{"formula": "Cu2MnAs2O8", "sg": "P-1", "xc": "r2SCAN+U", "heat of formation [eV/atom]": -1.4}
{"formula": "FeHC5O4", "sg": "C2/m", "xc": "r²SCAN", "heat of formation [eV/atom]": -0.7}
{"formula": "GaCuPtMg", "sg": "F-43m", "xc": "r²SCAN", "heat of formation [eV/atom]": -0.5}
{"formula": "NpLiAsO", "sg": "P4/nmm", "xc": "r²SCAN", "heat of formation [eV/atom]": -2.0}
{"formula": "PaLa2K3S6", "sg": "C2/m", "xc": "r2SCAN+rVV10", "heat of formation [eV/atom]": -2.0}
{"formula": "CeBaO2Cl", "sg": "P4mm", "xc": "r2SCAN+U", "heat of formation [eV/atom]": -3.3}
{"formula": "Ag3F4", "sg": "I4/mmm", "xc": "r²SCAN", "heat of formation [eV/atom]": -1.2}
{"formula": "Ni3Mn2NbP6O24", "sg": "P1", "xc": "r2SCAN+U", "heat of formation [eV/atom]": -2.2}
{"formula": "Ru2NbY2", "sg": "Immm", "xc": "r²SCAN", "heat of formation [eV/atom]": -0.3}
{"formula": "PaLi2I8", "sg": "C2/m", "xc": "r2SCAN+rVV10", "heat of formation [eV/atom]": -1.0}
{"formula": "α-NdB3O6", "xc": "r²SCAN", "heat of formation [eV/atom]": -3.0}
{"formula": "Co5Ti3", "sg": "Cmmm", "xc": "r²SCAN", "heat of formation [eV/atom]": -0.3}
{"formula": "Al3Ir2NiHfSc2", "sg": "Amm2", "xc": "r²SCAN", "heat of formation [eV/atom]": -0.9}
{"formula": "IrNa2KN2", "sg": "Pnnm", "xc": "r²SCAN", "heat of formation [eV/atom]": -0.2}
{"formula": "Pt2Ni2Fe3", "sg": "C2/m", "xc": "r²SCAN", "heat of formation [eV/atom]": -0.2}
{"formula": "AgSn3Te4", "sg": "I4/mmm", "xc": "r2SCAN+rVV10", "heat of formation [eV/atom]": -0.2}